Computed values

We ran r2SCAN+rVV10 on a sheet of TaMoS2Se2 (+2% uniaxial strain along a shortest lattice vector) (remark: doubtful) and found that its E_vac − EF is 6.01 eV.
We ran r²SCAN on a sheet of TiReS4 and found that its E_vac − EF is 5.94 eV.
When an ultrathin sheet of TiCl3 (+4% uniaxial strain along the shortest lattice vector) is calculated with GGA-PBEsol, the E_vac − EF is 5.08 eV.
We ran TASK on a sheet of WReSeS3 (+2% uniaxial strain along a shortest lattice vector) (remark: doubtful) and found that its E_vac − EF is 3.87 eV.
We ran r²SCAN on an ultrathin sheet of TaS2 (in-plane uniaxial ε = +2.4%, ⊥ shortest lattice translation) and found that its E_vac − EF is 6.07 eV.
We ran mBEEF on an ultrathin sheet of MoTe2 and found that its E_vac − EF is 4.82 eV.
We ran LDA on an ultrathin sheet of Au3Ga3Se4Te2 (in the In3Ga3Se4Te2 lattice) (remark: doubtful) and found that its E_vac − EF is 5.63 eV.
When an ultrathin sheet of ordered NbS1.5Te0.5 is calculated with r²SCAN (remark: doubtful), the E_vac − EF is 5.94 eV.
When an ultrathin sheet of GeSeTe (under an in-plane biaxial strain of +1%) is calculated with SOGGA (remark: doubtful), the E_vac − EF is 5.06 eV.
When an ultrathin sheet of ZnIn2Se4 is calculated with r²SCAN (remark: doubtful), the E_vac − EF is 6.51 eV.
When an ultrathin sheet of SnHfS2Se2 is calculated with GGA-PBEsol (remark: doubtful), the E_vac − EF is 5.95 eV.
We ran r2SCAN+D3(BJ) on an ultrathin sheet of ordered Sn0.5Ge0.5Bi2Se4 (under an in-plane biaxial strain of +2%) (remark: doubtful) and found that its E_vac − EF is 5.82 eV.
When an ultrathin sheet of ordered Hf0.5Zr0.5STe (in-plane uniaxial ε = +1%, ⊥ shortest lattice translation) is calculated with LDA, the E_vac − EF is 5.28 eV.
We ran HSEsol on an ultrathin sheet of TiOCl (remark: doubtful: this k-mesh is coarse for a metal) and found that its E_vac − EF is 5.02 eV.
We ran r²SCAN on an ultrathin sheet of HfZrTaS6 (under an in-plane biaxial strain of +2.4%) and found that its E_vac − EF is 5.22 eV.
We ran GGA-PBEsol on an ultrathin sheet of Ti2MoS6 and found that its E_vac − EF is 6.04 eV.